Q: What does r2SCAN give for InCr5Se8 (F-43m)?
A: The volume is 22 Å3/atom.